Simulation summary

We ran ωB97M-V//ωB97X-D3(BJ) on gaseous AlH3(OH2) (name: aquatrihydridoaluminium) (remark: the ion is at best metastable) and found that its Al-centred 3p character of the orbital holding the additional electron in the fragmented anion is 78 %, its Al-centred 3s character of the orbital holding the additional electron in the fragmented anion is 12 %, its H-centred 1s character of the orbital holding the additional electron in the fragmented anion is 6 % and its RMS orbital radius r_rms of the additional electron in the fragmented negative ion is 2.2 Å.